Q: What does WC give for Sn3SeTe2 [P-3m1] (-0.75% biaxial strain in the (0001) plane)?
A: The energy relative to the unstrained cell is 0.793 meV/atom and the mean in-plane stress, positive in tension is -0.567 GPa.

Task: estimate the PET-OMat-S (machine-learned potential) result for GeSi2N4 [P21/m] (-3% biaxial strain in the (001) plane).
Answer: energy relative to the unstrained cell 26.52 meV/atom and mean in-plane stress, positive in tension -13.06 GPa

Task: estimate the DFT-PBE result for Hg-1223 (Cu3Ca2Ba2HgO8) (-0.5% biaxial strain in the (001) plane).
Answer: energy relative to the unstrained cell 0.745 meV/atom and mean in-plane stress, positive in tension -1.337 GPa

Task: estimate the MACE-MPA-0 (machine-learned potential) result for NiPtV [Imm2] (+2% uniaxial strain along [100], other dimensions held).
Answer: energy relative to the unstrained cell 5.964 meV/atom and uniaxial stress, positive in tension 6.942 GPa

Q: What does PET-OMat-S (machine-learned potential) give for InNbO2Te2 [P21] (+2% uniaxial strain along [001], other dimensions held)?
A: The energy relative to the unstrained cell is 1.200 meV/atom and the uniaxial stress, positive in tension is 0.828 GPa.

Q: What does SevenNet-0 (machine-learned potential) give for MnFeTi4O8 [F-43m] (+2% biaxial strain in the (001) plane, other dimensions held)?
A: The energy relative to the unstrained cell is 9.387 meV/atom and the mean in-plane stress, positive in tension is 6.361 GPa.

Q: What does PET-OMat-S (machine-learned potential) give for Mo3VN4 [P-3m1] (+2% biaxial strain in the (0001) plane, other dimensions held)?
A: The energy relative to the unstrained cell is 18.48 meV/atom and the mean in-plane stress, positive in tension is 14.45 GPa.

Task: estimate the EAM (force field) result for Pd2Au3Ag [C2/m] (+1% biaxial strain in the (001) plane).
Answer: energy relative to the unstrained cell 2.115 meV/atom and mean in-plane stress, positive in tension 2.041 GPa

Task: estimate the MACE-MPA-0 (machine-learned potential) result for VWO4 [Cmmm] (-1.2% uniaxial strain along [100]) (remark: doubtful: it relaxed to a cell whose proportions differ from the given one's by over 8%).
Answer: energy relative to the unstrained cell 1.808 meV/atom and uniaxial stress, positive in tension -4.179 GPa

Q: What does rigid-ion Morse (force field) give for hexagonal gadolinia [P-3m1] (-3% uniaxial strain along [11-20])?
A: The energy relative to the unstrained cell is -6.310 meV/atom and the uniaxial stress, positive in tension is 3.789 GPa.

Q: What does DFT-PBE give for ReSTe [F-43m] (+0.75% biaxial strain in the (001) plane)?
A: The energy relative to the unstrained cell is 0.920 meV/atom and the mean in-plane stress, positive in tension is 0.904 GPa.

Q: What does TPSS give for tetragonal PTO [P4mm] (-2.4% biaxial strain in the (001) plane)?
A: The energy relative to the unstrained cell is 8.568 meV/atom and the mean in-plane stress, positive in tension is -3.784 GPa.

Q: What does MACE-MPA-0 (machine-learned potential) give for alpha-silicon nitride (-1% biaxial strain in the (0001) plane)?
A: The energy relative to the unstrained cell is 3.146 meV/atom and the mean in-plane stress, positive in tension is -4.753 GPa.

Q: What does DFT (LDA) give for Sn3SiGe2 [Imm2] (+2% biaxial strain in the (001) plane)?
A: The energy relative to the unstrained cell is 6.388 meV/atom and the mean in-plane stress, positive in tension is 1.845 GPa.

Task: estimate the DFT (r2SCAN) result for cubic sodium sulphide (+0.8% biaxial strain in the (001) plane).
Answer: energy relative to the unstrained cell 0.498 meV/atom and mean in-plane stress, positive in tension 0.592 GPa

Task: estimate the PET-OMat-S (machine-learned potential) result for brunogeierite (GeFe2O4) (+1.5% biaxial strain in the (111) plane).
Answer: energy relative to the unstrained cell 3.683 meV/atom and mean in-plane stress, positive in tension 3.413 GPa

Q: What does GFN1-xTB (tight binding) give for In2PAs [P-4m2] (+1.5% biaxial strain in the (001) plane)?
A: The energy relative to the unstrained cell is 2.248 meV/atom and the mean in-plane stress, positive in tension is 0.884 GPa.

Q: What does PET-OMAD-S (machine-learned potential) give for Mo3WN4 [P-3m1] (-2% biaxial strain in the (0001) plane)?
A: The energy relative to the unstrained cell is 15.39 meV/atom and the mean in-plane stress, positive in tension is -12.95 GPa.

Task: estimate the PET-MAD-S 1.6 (machine-learned potential) result for 2H-gallium antimonide (+1.12% shear strain between [1-100] and [11-20]).
Answer: energy relative to the unstrained cell 0.302 meV/atom and shear stress 0.326 GPa

Task: estimate the DFT-PBEsol result for SnGe2SiO8 [P-1] (+2% biaxial strain in the (001) plane).
Answer: energy relative to the unstrained cell 9.057 meV/atom and mean in-plane stress, positive in tension 7.197 GPa

Task: estimate the LAK result for cubic BZO [Pm-3m] (+2.25% shear strain between [001] and [110]).
Answer: energy relative to the unstrained cell 2.213 meV/atom and shear stress 2.068 GPa

Q: What does DFT (LDA) give for In6GaAs7 [R3m] (-0.5% biaxial strain in the (0001) plane)?
A: The energy relative to the unstrained cell is 0.527 meV/atom and the mean in-plane stress, positive in tension is -0.639 GPa.

Task: estimate the CHGNet 0.3.0 (machine-learned potential) result for Be4CuAl [F-43m] (-1.5% biaxial strain in the (110) plane).
Answer: energy relative to the unstrained cell 2.438 meV/atom and mean in-plane stress, positive in tension -2.625 GPa

Q: What does PET-MAD-S 1.6 (machine-learned potential) give for Sc3YLu2O9 [P3m1] (+1.5% biaxial strain in the (0001) plane)?
A: The energy relative to the unstrained cell is 5.022 meV/atom and the mean in-plane stress, positive in tension is 4.396 GPa.

Task: estimate the rigid-ion Morse (force field) result for MnMg4O5 [I4/mmm] (+1% biaxial strain in the (001) plane).
Answer: energy relative to the unstrained cell 1.782 meV/atom and mean in-plane stress, positive in tension 2.852 GPa

Q: What does PET-MAD-S 1.6 (machine-learned potential) give for 4H-silicon carbide [P6_3mc] (+0.8% biaxial strain in the (0001) plane)?
A: The energy relative to the unstrained cell is 2.248 meV/atom and the mean in-plane stress, positive in tension is 4.291 GPa.

Task: estimate the MACE-MPA-0 (machine-learned potential) result for K3Cd2Cl7 [I4/mmm] (-2.25% biaxial strain in the (100) plane, other dimensions held).
Answer: energy relative to the unstrained cell 5.247 meV/atom and mean in-plane stress, positive in tension -1.298 GPa

Task: estimate the DFT-PBEsol result for AlInAsP [Pmm2] (+2% uniaxial strain along [100]).
Answer: energy relative to the unstrained cell 2.816 meV/atom and uniaxial stress, positive in tension 1.829 GPa

Q: What does r2SCAN+D3(BJ) give for romarchite (stannous oxide) (+1% biaxial strain in the (001) plane)?
A: The energy relative to the unstrained cell is 1.806 meV/atom and the mean in-plane stress, positive in tension is 1.886 GPa.

Task: estimate the GFN1-xTB (tight binding) result for Bi3SbSe3Te3 [Cm] (+2% biaxial strain in the (001) plane).
Answer: energy relative to the unstrained cell 3.495 meV/atom and mean in-plane stress, positive in tension 0.979 GPa

Q: What does DFT-PBE give for Mg3CdO4 [Cm] (+3.6% shear strain between [010] and [001])?
A: The energy relative to the unstrained cell is 1.970 meV/atom and the shear stress is 1.313 GPa.

Q: What does DFT-PBE give for cubic BaTiO3 [Pm-3m] (+3% uniaxial strain along [001])?
A: The energy relative to the unstrained cell is 7.500 meV/atom and the uniaxial stress, positive in tension is 5.841 GPa.